crystal & space group & case & functional & result \\
\hline
Lu2Te3 & Fddd & - & SG4 & calculated E$_g$ 0.50 eV \\
AuPdO$_2$ & P6$_3$/mmc & Ga dopant on an Au site (Ga$_{Au}$), 1 in 8 & TM & DOS within ~0.4 eV of E$_F$ 0.551 states/eV per atom \\
Ni2CuSn4 & R-3m & (10-11) surface, 7.1 Å film & GGA-PBEsol & surface formation energy 0.95 J m-2 \\
VGa$_3$O$_7$ & R3m & Ti dopant on a Ga site (Ti$_{Ga}$), 1 in 9 & MGGAC & calculated largest energy gap near the Fermi level 2.638 eV; calculated E$_{LUMO}$ − E$_{HOMO}$ 1.052 eV \\
HfPd2P2 & P-3m1 & - & r2SCAN meta-GGA & calculated E$_g$ 0.00 eV \\
HfO2 & P42/nmc & (101) surface, 14.6 Å film & r2SCAN+D3(BJ)-ATM & valence band maximum below the vacuum level 7.05 eV \\
Ga$_4$In$_2$Te$_5$Se & Cm & two-dimensional (2D) nanosheet, 1 layer & DFT-LDA & CBM effective mass 0.23 m₀ \\
Cu$_4$YLa$_3$S$_4$Te$_4$ & P1 & - & r2SCAN meta-GGA & bulk modulus K 66 GPa \\